Computed values

Formula; Case; Theory; Remark; Position of the +2/0 level above the valence-band top of orthorhombic Hf0.5Zr0.5O2 [eV]
O vacancy close to the o-Hf0.5Zr0.5O2(100)/a-SiO2 heterointerface; depth into orthorhombic Hf0.5Zr0.5O2 from interface 2: 0.3 Å; TASK; "one site in one model; the defect moves or rebonds away from this site; the same calculation in HSE06 missed its lab check"; 3.43